Simulation summary

As measured, Se (P3121) has a cohesive energy of 55.6 kcal/mol (sublimation enthalpy at 298 K). As measured, Se (hexagonal (metallic), P3121) has a density of 4.79 g/cm³. Se (P-3m1) was studied in GGA-PBE, where its density equals 5.00 g/cc, its energy relative to competing phases equals 172 meV per atom and its atomisation energy per atom equals 2.46 eV atom⁻¹.
Within r²SCAN, NaAgTe (P6$_{3}$/mmc, No. 194) is found to have a density of 5.42 g/cc, an energy relative to competing phases of 31 meV per atom and an atomisation energy per atom of 2.70 eV atom⁻¹.
Within GGA-PBE, layered double perovskite BaNdCo$_{2}$O$_{6}$ is found to have a density of 7.13 g/cc, an energy relative to competing phases of 104 meV per atom and a N(E$_{F}$) of 0.85 per eV per atom.
NaMn$_{2}$CrO$_{6}$ (C2/c, No. 15) was studied in GGA-PBEsol, where its density equals 3.96 g/cc.
Hg2TeSe (R3m) was studied in r2SCAN+rVV10, where its density equals 7.92 g/cc, its energy relative to competing phases equals 28 meV per atom, its atomisation energy per atom equals 1.85 eV atom⁻¹ and its N(E$_{F}$) equals 0.02 per eV per atom.
CsCuThTe$_{3}$ (Cmcm, No. 63) was studied in r2SCAN+rVV10, where its density equals 6.25 g/cc, its energy relative to competing phases equals -42 meV per atom and its atomisation energy per atom equals 4.32 eV atom⁻¹.
Within r2SCAN+rVV10, W$_{3}$Mo$_{2}$Te$_{6}$Cl$_{6}$ (Cm, No. 8) is found to have a density of 6.72 g/cc, an energy relative to competing phases of 25 meV per atom and an atomisation energy per atom of 4.17 eV atom⁻¹.
LiCr$_{2}$O$_{4}$ (P2$_{1}$/c, No. 14) was studied in PBE+U, where its density equals 4.24 g/cc and its N(E$_{F}$) equals 0.22 per eV per atom.
Within r²SCAN, Cs$_{2}$AgReCl$_{6}$ (Fm-3m, No. 225) is found to have a density of 4.68 g/cc, an energy relative to competing phases of 151 meV per atom and an atomisation energy per atom of 3.29 eV atom⁻¹.
Within r²SCAN, NdDyMg2 (P4/mmm) is found to have a density of 5.22 g/cc, an energy relative to competing phases of 6 meV per atom and a N(E$_{F}$) of 1.19 per eV per atom.
BaTbCuS$_{3}$ (Cmcm, No. 63) was studied in r2SCAN+rVV10, where its density equals 5.52 g/cc and its energy relative to competing phases equals -74 meV per atom.
La$_{2}$MoO$_{6}$ (I4$_{1}$/acd, No. 142) was studied in r²SCAN, where its density equals 5.78 g/cc, its energy relative to competing phases equals -56 meV per atom and its atomisation energy per atom equals 6.57 eV atom⁻¹.